Simulation summary

When the (100) surface of MgCd2MnTe4 (space group I-4) is calculated with r²SCAN, the surface energy is 0.62 J/m2.

When the (31-2) surface plane of monoclinic Pd6AuAl (space group C2/m) is calculated with RPBE, the adsorption energy of H by RPBE is -0.38 eV, the adsorption energy of OH by RPBE is 0.03 eV and the adsorption energy of H less that of OH by RPBE is -0.41 eV.

We ran r²SCAN+rVV10 on CsPr3CTe3 (space group P63/m) and found that its shear modulus is 8 GPa and its Young's modulus is 20 GPa.

We ran r²SCAN on Cu4Si (space group P213) and found that its volume is 11.7 Å³/atom.

When monoclinic BiTa7V7ReO40 (space group Cm) is calculated with r²SCANh, the formation energy is -2.65 eV/atom.

We ran r²SCAN on hexagonal KRh6B3 (space group P-62m) and found that its net magnetic moment is 0.00 μB/atom.

When tetragonal SrBe2P2 (space group I4/mmm) is calculated with r²SCAN+rVV10, the shear modulus is 44 GPa and the Young's modulus is 111 GPa.

We ran r²SCAN+rVV10 on trigonal CsNaLiBi (space group P-3m1) and found that its formation energy is -0.53 eV/atom.

We ran r²SCAN+rVV10 on monoclinic Ni5Al4Se12 (space group P2/m) and found that its formation energy is -0.62 eV/atom.

We ran r²SCAN on tetragonal Ba2Ti7O10 (space group I4/mmm) (remark: the magnetic order is undecided) and found that its net magnetic moment is 0.11 μB/atom.

We ran r²SCAN on hexagonal CsTa3Mo6Si18N36 (space group P-6m2) and found that its volume is 13.4 Å³/atom.

When orthorhombic Pb2UO5 (space group Immm) is calculated with HSE06+D3, the computed band gap is 3.20 eV.

When tetragonal Sc3HfZrCN4 (space group I4mm) is calculated with r²SCAN, the formation energy is -1.93 eV/atom.

We ran r²SCAN on Ni4Pt4Cu3In4Sn4 (space group Amm2) and found that its density is 11.11 g/cm³, its energy above competing phases is 75 meV/atom, its cohesive energy is 4.29 eV/atom and its states at Fermi level is 0.38 per eV per atom.

We ran r²SCAN on LiAgAu2Ti2O6 (space group C2) (remark: no self-trapped carrier was found) and found that its electron self-trapping energy is 0.00 eV.

We ran r²SCAN on a neutral vacancy on the Y sublattice in orthorhombic LaYCo (space group Immm) and found that its change of the net moment by a vacancy is 3.49 μB.

We ran r²SCAN on monoclinic NaLiAl2Te4 (space group Pc) and found that its shear modulus is 11 GPa and its Young's modulus is 28 GPa.

When cubic TiCo6Al (space group Fm-3m) is calculated with r²SCAN, the formation energy is -0.14 eV/atom.

When monoclinic MgZn7Sc4Ti8Ta4O40 (space group P2) is calculated with r²SCAN, the shear modulus is 64 GPa and the Young's modulus is 172 GPa.

We ran r²SCAN on rhombohedral IrPt (space group R-3m) and found that its density is 21.84 g/cm³, its cohesive energy is 6.31 eV/atom and its states at Fermi level is 1.232 per eV per atom.

We ran r²SCAN+rVV10 on the (10-17) surface of Ca6Cd2As2S5 (space group R-3m) (remark: perhaps lowered by a distortion) and found that its surface energy is 0.88 J/m2.

We ran LDA on hexagonal SrNi3Rh3As4 (space group P-6m2) and found that its bulk modulus is 185 GPa.

We ran r²SCAN on the (112) surface plane of tetragonal TiVGe (space group P4/nmm) and found that its work function is 4.14 eV.

When cubic HfAuAl (space group F-43m) is calculated with an optimally tuned hybrid with spin-orbit coupling, the computed band gap is 0.79 eV.